Simulation summary

Q: What does r2SCAN give for a (11-1)-oriented surface of triclinic Dy14In2O25 (P1)?
A: The surface energy is 1.06 J/m^2.

Q: What does r2SCAN+U+rVV10 give for a (110)-oriented surface of monoclinic CuO (C2/c)?
A: The surface energy is 1.70 J/m^2.

Q: What does PBEsol give for a (001)-oriented surface of orthorhombic B15Cr16Si (Amm2) (without spin polarization)?
A: The surface energy is 3.07 J/m^2.

Q: What does r2SCAN give for a (107)-oriented surface of tetragonal Al4As6MgSi (I-42d)?
A: The surface energy is 0.87 J/m^2.

Q: What does r2SCAN give for the (10-1) surface of Sr12Ti10GeSiO36 (P2/m)?
A: The surface energy is 1.26 J/m^2.

Q: What does r2SCAN give for a (11-24)-oriented surface of hexagonal CdKP (P63/mmc)?
A: The surface energy is 0.48 J/m^2.

Task: estimate the r2SCAN result for a (112)-oriented surface of tetragonal AlBeGa4Ir6 (P4mm).
Answer: surface energy 1.82 J/m^2

Task: estimate the r2SCAN result for a (110)-oriented surface of tetragonal CoCu2Ga7 (P4/mnc) (without spin polarization).
Answer: surface energy 0.88 J/m^2